Task: estimate the r2SCAN+rVV10 result for RP-phase Sr2HfO4 (P42/ncm, stress-free) (remark: not checked against measurements).
Answer: Hf-site ECoN 6, maximum Hf displacement from the ideal position 0.00 Å and maximum O displacement from the ideal position 0.38 Å

Q: What does HSE06 hybrid DFT give for an As substitutional on N in β-trisilicon tetranitride (N site with 3 Si ligands, mean bond length 1.73 Å, net spin moment 1 μB when the charge is +1 and 0 μB when it is 0, metastable geometry at charge 0) (remark: one charge is never the lowest (negative U); such values missed their lab check)?
A: The emission bandwidth at 0 K for electron capture by a center of charge +1 is 0.61 eV and the emission bandwidth at 0 K for hole capture by a center of charge 0 is 0.58 eV.

Q: What does transition-state theory on r2SCAN+rVV10 give for the reaction MoCl5 → MoCl4* + Cl* at a full inhibitor layer of butanethiol (bound by BuSH + OH* → C4H9S* + H2O; 3.3 per nm²) on amorphous HfO2 with 6.7 OH per nm² (1.19 nm² cell, gas at 10 Pa) (remark: not checked against measurements; from a constrained structure, not a true saddle; one patch of a glass that a learned potential made; with estimated vibrations)?
A: The log10 of the pre-exponential factor for the reaction from the adsorbed state in s⁻¹ at 400 °C is 13.2 and the log10 of the first-order rate constant for reaction of the adsorbed species, in s⁻¹, at 400 °C is 2.9.

Task: estimate the HSE06 on r2SCAN+rVV10 geometries result for wurtzite Al0.83Sc0.17N doped with 2.08% La on the cation sites (fully relaxed Al39Sc8LaN48 supercell, one special quasi-random structure) (remark: this method missed its lab check).
Answer: theoretical bandgap energy (counting any defect levels) 4.6 eV